Calculated properties

Ru in place of one Al atom in the top plane of the Al/Ru-terminated RuAl(110) surface | rev-vdW-DF2 | height of Ru above the clean surface's top atoms -0.02 Å | displacement of Ru from the lattice site 0.02 Å | distance from Ru to the nearest Ru 2.55 Å | distance from Ru to the nearest Al 2.97 Å | Bader charge of Ru -0.12 e | largest displacement of a host atom 0.10 Å
Os-doped 2H-MoS2 (P63/mmc) with 4.17% of Mo sites substituted (7.7×10²⁰ cm⁻³), layered bulk, q = 0 dopants in a periodic supercell, cell fixed at the host r2SCAN+rVV10 lattice, dopant site mm2, spin-orbit coupling not included | LAK on r2SCAN+rVV10 geometries (remark: not checked against measurements) | shift on doping of the lowest level into which the valence band edge splits -0.078 eV | spectral weight of the lowest level into which the valence band edge splits 85 % | shift on doping of the second-lowest level into which the valence band edge splits 0.172 eV | spectral weight of the second-lowest level into which the valence band edge splits 12 %
MgZnO2 (Pmc21) with Sb on 6.25% of the Zn sites (1.3×10²¹ cm⁻³), ordered alloy, periodic array of neutral dopants, at the undoped r2SCAN lattice, site symmetry m, no spin-orbit coupling | HSE06 on r2SCAN geometries (remark: not checked against measurements; another form is close in energy, and other methods may prefer it) | shift of the valence band edge on doping (aligned at the host's cores) -0.029 eV | spectral weight kept by the valence band edge 83 % | share of the valence band edge on Sb 0.0 % | shift of the conduction band edge on doping (aligned at the host's cores) 0.196 eV | spectral weight kept by the conduction band edge 79 % | share of the conduction band edge on Sb 8.5 %
reaction Hf(N(CH3)2)(NH2)(Cp)* → Hf(N(CH3)2)Cp(NH)* + H* on Hf/N-terminated HfN(100) | rev-vdW-DF2 (remark: this method missed its lab check; the barrier may be too low, as DFT didn't follow the whole path) | activation barrier from the adsorbed reactant 0.85 eV
initially clean Al(111) with 1.2 Cl atoms added per nm², recoil ejection of AlCl from the surface, kick along the outward normal to the group fragment of 1 Al and 1 Cl as a whole, which has 6 Al-Al bonds to the surface and whose Al lies 2.18 Å below the highest atom, 0.83 nm² cell at 0 K, one trajectory after a recoil of 2.819 eV | r2SCAN molecular dynamics | kinetic energy of the fragment of 1 Al and 1 Cl along the normal (at 17.19 fs) 2.70 eV | kinetic energy of the fragment of 1 Al and 1 Cl along the normal (at 35.85 fs) 2.31 eV | kinetic energy of the fragment of 1 Al and 1 Cl along the normal (at 57.03 fs) 1.63 eV | kinetic energy of the fragment of 1 Al and 1 Cl along the normal (at 80.34 fs) 0.98 eV | kinetic energy of the fragment of 1 Al and 1 Cl along the normal (at 115.4 fs) 0.48 eV | kinetic energy of the fragment of 1 Al and 1 Cl along the normal (at 162.15 fs) 0.26 eV
bare bixbyite In2O3(111), surface In atom (bonded to 5 O, and to F of the adsorbate; 0.8 Å below the adsorbate-free surface's top heavy atom; one of 2 alike) beside reacted F2 (split into 2 × F (on In)), coverage 0.56 per nm² | PBEsol ΔSCF on r2SCAN+rVV10 geometries (remark: its lab check passed, but had no case like this; other products may be lower) | core-level In 3d5/2 binding-energy shift (relative to the substrate's own line) -0.03 eV
amorphous InGaZnO4 (cooled at 270 K/ps), O atom (neighbours Ga at 1.84 Å (which has 4 O), Zn at 2.02 Å (4 O), In at 2.03 Å (4 O); 3.01 Å from the defect) at an O vacancy (charge 0; the missing O was bonded to 1 In and 2 Zn; nearest metals Zn at 1.7 Å, Zn at 1.7 Å, In at 2.5 Å, Ga at 3.6 Å and Zn at 3.6 Å) | LAK with a full core hole on r2SCAN geometries (remark: such values missed their lab check; a learned potential made the glass) | shift of the onset of the O K-edge absorption (relative to the same atom without the defect) -0.89 eV | shift of the centroid of the O K-edge absorption (relative to the same atom without the defect) -0.05 eV
C (space group Fd-3m), substitutional Mo atom (Mo(C)), charge -1, spin 1/2, about D2d symmetry, nucleus: C with 4 C at 1.54 to 1.56 Å, 2.96 Å from the atom with the most spin, mean of 4 alike | HSE | principal ¹³C hyperfine value (smallest in size) 0.96 MHz | principal ¹³C hyperfine value (middle in size) 1.11 MHz | principal ¹³C hyperfine value (largest in size) 3.33 MHz | core-polarization part of the isotropic ¹³C hyperfine coupling 0.17 MHz